Within r²SCAN+rVV10, the reaction SiH2Cl2(g) → SiHCl2* + H* (dissociative adsorption) at two neighbouring top atoms (bare Si and bare Si) on otherwise H-covered Si(111) (1.15 nm² cell) is found to have a transition-state interatomic distance of the Si–Si bond made in the reaction of 2.96 Å, a d(H–Si) at the TS (bond formed) of 2.11 Å, a transition-state interatomic distance of the Si–H bond broken in the reaction of 1.56 Å and a lower bound on the imaginary frequency of the transition state of 257 1/cm.